{"formula": "B₂NP", "sg": "P3m1, No. 156", "case": "16 GPa", "xc": "PET-OMAD-S (machine-learned potential)", "volume [Å³/atom]": 8.1}
{"formula": "ScSbSe₃", "sg": "P2₁/m, No. 11", "case": "under uniaxial strain of +1% in the [100] direction", "xc": "r²SCAN+D3(BJ)", "calculated band gap [eV]": 0.80}
{"formula": "Ti₄GaB₂S", "sg": "P6̄m2, No. 187", "xc": "HSE06", "calculated band gap [eV]": 0.00}
{"formula": "LaPtGe2Si", "sg": "I4mm", "xc": "SevenNet-l3i5 (machine-learned potential)", "remark": "without LO-TO splitting", "highest zone-center phonon [cm-1]": 352}